First-principles data

According to r²SCAN, MnFeNi<sub>6</sub> in Fm-3m, cubic (remark: doubtful: it includes the strain energy of another functional's geometry) has a formation energy of -0.17 eV per atom.
According to GGA-PBEsol, LiNiP<sub>2</sub>O<sub>7</sub> in C2, monoclinic (ε<sub>biax</sub> = +1.6% in the (100) plane, all other strains zero) has a net magnetic moment of 0.09 μB per atom.
At the r²SCAN level, Hf<sub>3</sub>WO<sub>8</sub> in Amm2, orthorhombic shows a calculated band gap of 0.00 eV.
At the PBE+D3(BJ) level, ordered GaTe<sub>0.5</sub>Se<sub>0.5</sub> in P3m1, trigonal (biaxial ε<sub>∥</sub> = -0.8%, (0001) plane) shows a lattice constant a of 3.907 Å, a lattice constant c of 16.24 Å, a density of 5.354 g/cm³, a mean distance to the nearest neighbour of 2.512 Å, a shortest distance from Se to its first shell of neighbours of 2.519 Å and a longest distance from Se to its first shell of neighbours of 2.519 Å.